Simulation summary

(010)-oriented SnGe2SeTe2 surface (#156), 8.5 Å thick film by DFT-PBE → ionization energy 4.72 eV
L12 PdAu3 (Pm-3m) by RPBE → density of states within about 0.4 eV of the Fermi level 0.366 states/eV per atom